Computed values

OH-terminated amorphous SiO₂ (4.1 OH nm⁻²), reaction O-H* + AlMe3 → O-AlMe2* + CH4 (AlMe3 = trimethylaluminium) at a full inhibitor layer of (dimethylamino)trimethylsilane (bound by SiMe3(NMe2) + H* → SiC3H9* + C2H7N; 2.8 per nm²), less one molecule per cell,, 1.45 nm² cell / r2SCAN+rVV10 (remark: one patch of a glass that a learned potential made; the slab has a lower form) / length of the reacting H–C bond in the transition-state structure 1.61 Å / shorter reacting Al–O bond distance at the saddle point 1.96 Å / reacting Al-O distance at the transition state (longer of two) 2.79 Å / length of the reacting O–H bond in the transition-state structure 1.09 Å / length of the reacting Al–C bond in the transition-state structure 2.11 Å